Computed values

Li2SbAsO6 (space group R-3, no. 148), R-3 ordered phase, 0% dissimilar pairs / r2SCAN / heat of formation: -1.8 eV atom⁻¹
BeCa2F6 (space group Immm, no. 71) / SevenNet-0 (machine-learned potential) / heat of formation: -3.3 eV atom⁻¹